Formula	Symmetry	Case	Method	Result
D03 AlCu3	-	dilute Ti dopant	DFT (r2SCAN)	ΔH_sol(Ti on Al site) 0.25 eV; enthalpy of solution of Ti substituting for Al at the solubility limit 0.87 eV; change in supercell volume on replacing one aluminum atom with titanium 2.5 Å³
Cs2ZnTe2	Pccm	-	hybrid DFT (HSE06)	calculated Eg (direct) 2.99 eV
NbInO3	R-3, #148	-	r²SCAN+rVV10	K0 39 GPa
Ta5TiZrGd5Ca12O36	P-1, #2	-	DFT (r2SCAN)	heat of formation -3.43 eV atom⁻¹